Calculated properties

## Y2IrGe in Amm2, spin-orbit: if heavy
Ziman's formula (on r2SCAN's electron-phonon coupling, with PBEsol's spin-orbit correction) results
rise of the phonon-limited resistivity with temperature at 300 K in r2SCAN, with any correction for spin-orbit coupling: 0.348 % per K